{"compound": "Li3Ag2Cu", "space_group": "Amm2", "method": "PET-MAD-S 1.6 (machine-learned potential)", "volume [Å³/atom]": 15.0}
{"compound": "Pb3S2I2", "space_group": "C2/m", "method": "DFT-r2SCAN", "volume [Å³/atom]": 35.7}